First-principles data

When an O atom (bonded to 1 Ga and 2 Zn; 3.97 Å from the defect) at interstitial H (charge +1; as a hydroxyl; nearest metals Ga at 2.3 Å, Ga at 2.4 Å, Ga at 2.6 Å, Zn at 2.6 Å and Zn at 3.0 Å) in amorphous Ga-Zn oxide (Ga:Zn = 2:1) is calculated with HSE06 on r2SCAN geometries (remark: such values missed their lab check; a learned potential made the glass), the quadrupole coupling C_Q of ¹⁷O is 5.20 MHz.
We ran r2SCAN+rVV10 on the etch step *Al + *NH2 + HCl(g) → *Al-Cl + NH3(g) (HCl turning NH2 into NH3; once the site has reacted with 1 HCl) on AlN(10-10), with one OH on each top Al and one H on each top N (0.93 nm² cell) (remark: not checked against measurements; the surface is metastable, as it has a lower form) and found that its adsorption energy before reaction (negative if bound) is -0.49 eV.
When zirconium incorporated at one Si lattice site 1.9 Å beneath the TaSi$_2$(10$\bar{1}$2) surface (Si-terminated) (Zr shifts off the site during geometry optimization) is calculated with rev-vdW-DF2 (remark: this method missed its lab check on pure metals; a host atom moved far off its site), the substitution energy (Zr taken from solid Zr, Si returned to solid Si) is 1.85 eV and the segregation energy (from the like site 4.2 Å deep, negative if this site is favored) is 0.13 eV.
We ran LDA on HfO$_2$:Ce (Pca2₁, Ce on 12.5% of cation sites) (biaxially strained (0%) (111) film, single Hf$_{28}$Ce$_4$O$_{64}$ SQS, coherent polarization reversal through the tetragonal structure) (remark: not checked against measurements) and found that its switching barrier is 50.3 meV per formula unit, its energy of the reversed state relative to the start, with the dopants left in place is 3.7 meV per formula unit and its spontaneous polarization (half the charge switched along c) is 50.6 μC/cm².